crystal; space group; case; theory; remark; result
all-amorphous HfO2-on-InGaZn4O7 stack; -; "Hf atom (bonded to 7 O at 2.01 to 2.71 Å; 2.7 Å from the defect's centre; 3.9 Å into the amorphous HfO2 from the interface) at interstitial H (charge +1; 1.8 Å into the amorphous HfO2 from the interface) in a stack"; PBEsol ΔSCF on HSE06 geometries; "atoms' shifts narrowly missed their lab check; one small model of the interface; the frozen core made Hf's shifts 21% too large in test molecules"; "change in the same atom's Hf 4f binding energy on introducing the defect 0.48 eV; ΔEB^initial(Hf 4f) vs. the same atom without the defect 0.50 eV; final-state term of ΔEB(Hf 4f) relative to the same atom in the defect-free model -0.02 eV"
interstitial N in a stack of amorphous ZrO2 between TiN(001) electrodes with 5.2 more O per nm²; -; 0.9 Å from the electrode's outer plane at interface 1, 8.6×10¹³ per cm²; r2SCAN; "one site in one model; only its sign was checked against measurements"; change in the barrier to electrons at the gate electrode (positive when the effective work function goes up) -0.06 eV
hexagonal lanthanum sesquioxide; -; Si_La-V_O pair, charge +2, spin 1/2, on the O site with 6 La at a mean 2.73 Å, about Cs symmetry, nucleus: La with 6 O at 2.35 to 2.71 Å, with the most spin; HSE06; the isotropic part lacks core polarization; "principal ¹³⁹La hyperfine coupling of smallest magnitude 225 MHz; ¹³⁹La A-tensor principal component (intermediate in magnitude) 225 MHz; ¹³⁹La A-tensor principal component (largest in magnitude) 323 MHz"
cobalt monosilicide (CoSi); P2_13; H_i diffusion, quantum tunnelling not included; PBEsol + harmonic transition-state theory on rescaled r²SCAN geometries and vibrations; "not checked against measurements; one hop wasn't confirmed by a DFT saddle, so a barrier may be higher"; "log₁₀ D (D in m²/s) at 100 °C -19.6; log₁₀ D (D in m²/s) at 400 °C -13.4; log₁₀ D (D in m²/s) at 800 °C -10.5; diffusion activation energy Q (from the slope of the Arrhenius plot at 400 °C) 1.03 eV; log10 D0 (D0 in m²/s, T = 400 °C) -5.7"
Zr-doped layered hexagonal AlN with charge-compensating cation vacancies (Zr on 6.25%, vacancies on 2.08% of cation sites), layers held flat; -; epitaxial constraint: wurtzite-phase (0001), biaxial strain +2%, single quasirandom configuration, Al44Zr3N48; HSE06 on r²SCAN+rVV10 geometries; this method missed its lab check; calculated band-gap energy (counting any defect levels) 3.69 eV
amorphous multicomponent oxide with In, Ga and Zn cations in a mole ratio of 1:1:2; -; "O atom (bonded to 1 In and 2 Zn; 2.79 Å from the defect) at interstitial H (charge -1; as H on metal; nearest metals Ga at 1.6 Å, In at 2.2 Å, Zn at 2.6 Å, Zn at 2.7 Å and Ga at 3.6 Å)"; r2SCAN; "not checked against measurements; a learned potential made the glass; usually not the lowest form at this charge; includes a lasting rearrangement of the glass; without the cell's charged background, about 0.2 eV higher per unit of positive charge; with the core hole its sign may differ"; "initial-state oxygen 1s core-electron binding energy minus its mean value in the film without defects -0.56 eV; defect-induced initial-state shift in the O 1s binding energy of the same atom -0.07 eV"
CH3CCCCH2 adsorbed on the AlCl-precovered (4.9 nm⁻²), Al/Rh-terminated RhAl(110) surface; -; 1.01 nm² surface supercell; rev-vdW-DF2; an adsorbed state may be short-lived; "closest C(ads)–Rh(surf) contact 2.12 angstrom; closest C(ads)–Al(surf) contact 2.06 angstrom; maximum C–C bond distance in the adsorbate 1.51 angstrom"
monoclinic ZrO2; P21/c; Ir on Zr's site, net spin 1 μB at charge -2 and 0 μB at charge -3; HSE06 + one-dimensional multiphonon theory; "one charge is never the lowest (negative U); such values missed their lab check badly, and real capture can be far faster"; "electron capture cross-section σn at 300 K via direct multiphonon emission, defect charge q = -2 before capture 2.8e-19 cm²; electron capture cross-section σn at 150 K via direct multiphonon emission, defect charge q = -2 before capture 1.5e-20 cm²; electron capture cross-section σn at 450 K via direct multiphonon emission, defect charge q = -2 before capture 1.2e-18 cm²; electron capture coefficient Cn at 300 K by direct multiphonon capture, initial charge state -2 1.9e-12 cm³/s; activation energy of the electron capture cross-section near 300 K, charge state -2 0.10 eV"
Si2H6 on the aminated (001) surface of monoclinic HfO2, carrying 3.8 bridging NH2 and 3.8 bridging OH groups per nm²; -; coverage 0.95 × 10¹⁴ cm⁻², molecular state; r²SCAN+rVV10; "the surface is metastable, as it has a lower form; some Bader basins are ill defined"; Q_Bader(adsorbate), net 0.01 e
clean (110) surface of molybdenum; -; band of the C-H stretch of CH bonded to two C and Mo (2 modes per cell) at the reacting site after the step C5H5* → C5H4* + H* (earlier: Cp is adsorbed alone), 1.1 nm² supercell; PBEsol; the product may have lower forms; mean bond length ⟨r⟩ of the stretching bonds 1.094 angstrom
gaseous WCl5(SMe2); -; name: pentachloro(dimethyl sulfide)tungsten; binary-encounter-Bethe (BEB) theory on G0W0 levels//ωB97X-D3(BJ); not checked against measurements; "total cross section for ionization by electron impact at 70 eV 33.0 Å²; total cross section for ionization by electron impact at 100 eV 31.5 Å²; total cross section for ionization by electron impact at 200 eV 24.2 Å²; total cross section for ionization by electron impact at 500 eV 13.8 Å²; total cross section for ionization by electron impact at 1000 eV 8.28 Å²"
reaction Ni(CH2CHCH2)(Cp)* → Ni(CH2CHCH2)* + (Cp)* on Ni-terminated δ-Ni2Si(100) (axes b < a < c) precovered with 3.8 Cl per nm²; -; 1.05 nm² surface supercell; harmonic transition-state theory on r²SCAN+rVV10//rev-vdW-DF2; "the same calculation in rev-vdW-DF2 missed its lab check on clean surfaces' barriers; the layer rearranges into a higher form than its reference, and a lower one may exist; close to its periodic image, so may depend on the cell's size; DFT didn't follow the whole path; may be too fast, as any rise to the separated fragments isn't counted"; "200 °C forward rate constant, log10(k/s⁻¹) 7.6; 300 °C forward rate constant, log10(k/s⁻¹) 8.6; 400 °C forward rate constant, log10(k/s⁻¹) 9.3; log10 of the probability of reaction per impinging gas molecule at 300 °C, provided the layer does not block it 0.0"
indium gallium zinc oxide (InGaZnO4); P2/m; W_In, Ga and Zn ordered in rows, charge +2, spin 1/2, on the In site with 6 O at a mean 2.19 Å, about Ci symmetry, nucleus: In with 6 O at 2.13 to 2.30 Å, 3.34 Å from the atom with the most spin, mean of 2 alike; HSE06; sensitive to the k-mesh; "CQ(¹¹⁵In) 156 MHz; nuclear quadrupole coupling asymmetry η 0.71; N↑ − N↓ in the atom's Voronoi cell 0.002 electrons; s-projected spin magnetization within the atom's PAW sphere 0.001 electrons"
dissociation of adsorbed Ru(1,3-cyclohexadiene)(CO)3 into Ru(cyclo[CH2CHCHCHCHCH])(CO)3* and H* over Ru(10-15) at a precoverage of 5.9 NH per nm²; -; 1.69 nm² cell, chd: 1,3-cyclohexadiene; r²SCAN+rVV10//rev-vdW-DF2; "the same calculation in rev-vdW-DF2 missed its lab check on clean surfaces' barriers; the layer rearranges into a higher form than its reference, and a lower one may exist; the search may have missed a lower arrangement of the layer; the clean surface was searched harder than the layer; DFT didn't follow the whole path; it binds differently on the clean surface"; ETS(covered) − ETS(clean), both relative to the gas phase 2.14 eV
GaAlAs2 (P-4m2) with Zn on 6.25% of the Ga sites (6.8×10²⁰ cm⁻³); -; ordered alloy, periodic array of neutral dopants, at the undoped r2SCAN lattice, no spin-orbit coupling; HSE06 on r²SCAN geometries; this method missed its lab check; "optical band gap widening 0.243 eV; hole conductivity effective mass 0.473 m₀; ωp (unscreened) 1.41 eV"
dititanium nitride (Ti2N); P4_2/mnm; dissolved Re, chemical-potential range limited by precipitation of the pure elements or by vacancies forming spontaneously, without other compounds as competing phases; RPBE on r²SCAN geometries; the same calculation in r2SCAN missed its lab check; "equilibrium Ea for Ti-vacancy-assisted diffusion from the ground-state site, Ti-rich 6.54 eV; N-rich equilibrium activation enthalpy of diffusion via V_Ti, with its most stable site as the zero of energy 4.77 eV"
clean In2O3(111), bixbyite (D5_3) structure; -; ligand transfer O* + COF2 → O-COF* + F*, which hands F to a top In atom (originally bonded to 5 O), surface unit cell of 1.78 nm²; transition-state theory on HSE06-D3(BJ)//r²SCAN+rVV10; "not checked against measurements; a barrierless path may exist; a higher saddle may lie on the way; the saddle covers only a later part of the step"; "log10 of the rate coefficient in s⁻¹ for crossing the activation barrier from the adsorbed state, 150 °C 11.7; log10 of the rate coefficient in s⁻¹ for crossing the activation barrier from the adsorbed state, 250 °C 11.9; log10 of the rate coefficient in s⁻¹ for crossing the activation barrier from the adsorbed state, 350 °C 12.1"
amorphous oxide of In and Zn in the atomic ratio 1:5; -; "O atom (neighbours Zn at 1.94 Å (which has 4 O), Zn at 1.99 Å (4 O), Zn at 2.10 Å (5 O), In at 2.15 Å (6 O); 3.1 Å from the defect) at an O vacancy (charge +2; the missing O was bonded to 4 Zn; nearest metals Zn at 2.2 Å, Zn at 2.2 Å, Zn at 2.3 Å, Zn at 2.6 Å and In at 2.9 Å)"; LAK on r²SCAN geometries; "such values missed their lab check; a learned potential made the glass"; "C_Q (e²qQ/h) of ¹⁷O 2.11 MHz; asymmetry parameter of the nuclear quadrupole interaction 0.63"
the reaction SiH3N(CH3)2* → N(CH3)2* + SiH3* on Si-terminated MnP-type RhSi(011) (axes b < a < c) precovered with 20.2 Rh per nm²; -; 1.58 nm² cell; RPBE//rev-vdW-DF2; "the path may rise further; only an estimate, as no saddle converged; a reactant or product has no intact minimum; further bonds break past the saddle"; ETS − E(gas-phase reactant) 0.24 eV
elementary step MoI4* → MoI3* + I* on Mo3Si(110) (Si termination) with CH3 pre-adsorbed at 7.4 per nm²; -; 1.35 nm² surface supercell; harmonic transition-state theory on optB88-vdW//rev-vdW-DF2; "the same calculation in rev-vdW-DF2 missed its lab check on clean surfaces' barriers; the layer has a lower arrangement that the search missed; the layer rearranges into a higher form than its reference, and a lower one may exist; only an estimate, as no saddle converged; may be too fast, as any rise to the separated fragments isn't counted"; "200 °C forward rate constant, log10(k/s⁻¹) 4.4; 300 °C forward rate constant, log10(k/s⁻¹) 5.7; 400 °C forward rate constant, log10(k/s⁻¹) 6.7"
the aqueous cleavage of the Ge-Si bond of GeH2(OH)-SiH3 (a cluster model of SiGe) by acid hydrolysis with H3O⁺; -; 3 further explicit waters, etchant at 1 mol/L, direct path with no adduct; ωB97M-V/SMD//B3LYP-D4; "this method missed its lab check; probably too high, as the hydronium must stay beside the bond; ωB97M-V's barriers for Ge and SiGe are far above those from measured etch rates"; "in vacuo electronic energy contribution to the free energy of activation at 25 °C 135.6 kJ mol⁻¹; solvation contribution to the Gibbs free energy of activation (implicit solvent, 25 °C) 6.9 kJ mol⁻¹; zero-point energy contribution to the Gibbs free energy of activation at 25 °C 0.4 kJ mol⁻¹; thermal enthalpy contribution to ΔG‡ at 25 °C -5.3 kJ mol⁻¹; entropy correction (-TΔS) to the Gibbs activation energy at 25 °C 63.0 kJ mol⁻¹"
wurtzite GaN co-doped with Zn (8.33% of cation sites) and Zr (8.33% of cation sites); -; (0001) film, 0% biaxial strain, one Ga40Zn4Zr4N48 SQS, lowest-barrier unconstrained switching path found, 48 f.u.; HSE06 on r²SCAN+rVV10 geometries; -; calculated band-gap energy (at the transition state) 2.76 eV
gallium mononitride (GaN); -; Li_Ga-Mg_Ga pair, charge -1, spin 1, about Cs symmetry, nucleus: Ga with 4 N at 1.95 Å, 5.99 Å from the atom with the most spin; DD-PBE0 on HSE06 geometries; -; "CQ(⁶⁹Ga) 0.37 MHz; N↑ − N↓ in the atom's Voronoi cell -0.002 electrons"
amorphous multicomponent oxide with In, Ga and Zn cations in a mole ratio of 2:3:1; -; O atom (neighbours Ga at 1.83 Å (which has 4 O), Ga at 1.86 Å (5 O), Zn at 2.24 Å (4 O)), quenched structure 2, no defects, broadening of 1 eV, energy axis shifted so the ZnO peak matches experiment; LAK with a full core hole on r²SCAN geometries; "not checked against measurements; a learned potential made the glass"; "σ_peak (O K-edge absorption, 1st of 2 peaks) 1.07 Mb; oxygen K-edge photoabsorption cross section at peak 2 of 2 0.98 Mb"
O-vacancy defect in a-In-Ga-Zn-O of metal composition In:Ga:Zn = 3:2:1 (atomic); -; 174-atom supercell, sample 6; r2SCAN; "a learned potential made the glass; not checked against measurements; corrected for the glass's own relaxation"; Em (long-range, from the deepest site), q = +2 1.47 eV
amorphous In-Ga-Zn oxide (In:Ga:Zn = 2:1:3); -; O atom (bonded to 1 In, 1 Ga and 1 Zn at 1.85 to 2.05 Å), defect-free, quenched sample 5; r2SCAN; "such values missed their lab check; a learned potential made the glass"; "C_Q (e²qQ/h) of ¹⁷O 4.87 MHz; asymmetry parameter of the nuclear quadrupole interaction 0.70"
(2×1) Si(100) with H on every dimer atom, one each; -; "etch step (*Ge)(*Si)(*SiH)SiF + HF(g) + H2O(g) → (*Ge)(*Si)SiF2 + *SiH2 + H2O(g) (HF breaking the Si-Si dimer bond, with H2O as the proton's relay; Ge in place of one of the site's Si neighbours), surface unit cell of 1.18 nm²"; RPBE//r²SCAN+rVV10; r2SCAN+rVV10 missed its lab check on barriers; intrinsic activation energy (relative to the adsorbed reactant) 1.19 eV
short-circuited TiN(111)/wz-Al0.67Sc0.33N(0001)/TiN(111) heterostructure with each electrode terminated by its Ti plane; -; 8 cation planes thick, ordered alloy with zigzag chains of the rarer cation, rock-salt TiN strained to fit the film, single domain, with Al in place of the metal of the electrode's first plane at its top interface, at the bottom electrode; PBEsol with a finer k-mesh on r²SCAN+rVV10 geometries; "the same calculation in r2SCAN+rVV10 missed its lab check; the electrode is strained by up to 5.6%; an interface reacted; includes any change in the interface's bonding"; change in electron barrier height on polarisation reversal (pointing away from the electrode minus towards it) -0.96 eV
AlN(10-10), with one OH on each top Al and one H on each top N, after adsorbing 8.6 HCl per nm²; -; 0.93 nm² cell; r²SCAN+rVV10; "a rebuilt layer, which a real surface needn't reach; the starting surface has a lower form"; broken backbonds per supercell 17
amorphous-state GaF3; -; reaction Ga(Me2amd)2* + F* → Ga vacancy + GaF(Me2amd)2(g) (Me2amd = N,N'-dimethylacetamidinate) at a top Ga atom (originally bonded to 5 F), surface unit cell of 1.39 nm²; r²SCAN+rVV10; "not checked against measurements; one site of one small amorphous model"; E_des of the etch product 3.74 eV
Ti at the Si site of the Σ9 (221) symmetric tilt grain boundary about [1-10] in fluorite CoSi2; -; 0.79 at/nm² of solute; RPBE; not checked against measurements; segregation energy relative to the equivalent site in bulk CoSi2 (negative if bound), most stable site -1.22 eV
HfSiO4; I41/amd; Al on Si's site next to Ti on Hf's site, charge -1, Cs symmetry, local vibrational mode: the 2nd highest of 2, in a phonon gap; PBEsol at r²SCAN's lattice; its lab check passed, but had no case like this; harmonic wavenumber 768 1/cm